DFT results

Q: What does SevenNet-l3i5 (machine-learned potential) give for a (100) slab of Ga3Al2PSb4 (Imm2) (d_slab = 4.2 Å)?
A: The surface energy is 0.43 J/m^2.

Task: estimate the revPBE result for the (110) surface of PtNiGeSi (P4mm) (7.1 Å film).
Answer: density of states N(E) averaged over approximately E_F ± 0.2 eV 0.349 states/eV per atom

Task: estimate the PBEsol result for a (100) slab of LaYSi (I4/mmm) (d_slab = 4.4 Å).
Answer: ⟨d_NN⟩ 2.897 angstrom, separation of the film's two opposite outermost atomic planes 3.534 angstrom and min. internuclear distance 2.807 angstrom

Task: estimate the LDA result for Pb substituting for In (site 1 of 4) in In (I-43m) (1 in 29) (remark: doubtful: it includes the strain energy of another functional's geometry).
Answer: substitutional energy -0.03 eV

Q: What does HSE06 give for a (100) slab of AlNbO4 (P21) (d_slab = 4.9 Å)?
A: The ionization potential (IP) is 8.72 eV.

Q: What does PBE give for RuSeTe (Pmn21)?
A: The lattice parameter along the a axis is 3.933 angstrom, the b-axis lattice constant is 5.119 angstrom, the c-axis lattice parameter is 6.241 angstrom, the density is 8.131 g/cm3, the ⟨d_NN⟩ is 2.549 angstrom and the min. internuclear distance is 2.526 angstrom.

Q: What does PW91 give for copper substituting for manganese in MnCl2 (Ccce) (1 out of 8)?
A: The total magnetic moment per cell is 4 Bohr magnetons and the maximum spin magnetic moment on a single atom is 4.351 Bohr magnetons.

Q: What does PBEsol give for Ti2Ni2SnSi (Pmn21)?
A: The density is 6.859 g/cm3, the ⟨d_NN⟩ is 2.410 angstrom, the lattice parameter along the a axis is 3.773 angstrom, the b-axis lattice constant is 6.517 angstrom, the c-axis lattice parameter is 7.087 angstrom and the average distance between Sn and its 9 nearest neighbours is 2.673 angstrom.

Task: estimate the PBE result for a (100) slab of LiYAlSi2 (Imm2) (d_slab = 6.0 Å).
Answer: surface energy 1.05 J/m^2

Q: What does r²SCAN give for a neutral O vacancy (site 3 of 3) in ZrTi3O8 (C222) (36-atom cell)?
A: The maximum spin magnetic moment on a single atom is 0.218 Bohr magnetons.

Task: estimate the HSE06@PBE result for a (100) slab of tetragonal HfO2 (d_slab = 5.4 Å).
Answer: ionization potential (IP) 6.01 eV

Q: What does PBE give for a (100) slab of K2PtH4 (I4/mmm) (d_slab = 8.5 Å)?
A: The conduction band minimum below the vacuum level is 2.00 eV.

Task: estimate the PBEsol result for a neutral vacancy on the sulfur sublattice in stannite-type CuZn2GaS4 (relative to the pure elements, supercell of 32 atoms).
Answer: formation enthalpy 3.22 eV

Q: What does optB88-vdW give for a (11-20) slab of wurtzite GaP (P63mc) (d_slab = 15.3 Å)?
A: The ionization potential (IP) is 5.34 eV.
In the lab, GaP (F-43m) shows an ionisation energy of 5.86 eV.

Task: estimate the revPBE result for Ta2O5 (Cmmm).
Answer: computed band-gap energy 2.24 eV
Measurements on Ta2O5 (phase not stated) find a band gap of 3.9 eV.

Q: What does LDA give for a slab model of the (001) surface of NiSi (around 9 angstroms thick, outermost nickel swapped out for iron)?
A: The net magnetic moment μ is 0.05 μ_B/atom.